Computed values

formula, space group, case, theory, conduction band minimum below the vacuum level [eV]
orthorhombic Ba1 S3 Sn1(0 0 1) slab, "Pnma, orthorhombic", film thickness 21.8 Å, DFT (LDA), 3.80
monoclinic Ir1 La2 O6 Zn1(0 1 0) slab, "P2₁/c, monoclinic", film thickness 5.7 Å, DFT-HSE06, 3.63
RbAg2Cl3, Immm, "(100) surface, 8.5 Å film", DFT (LDA), 4.03
In1 S1, -, 2D sheet, TM, 4.46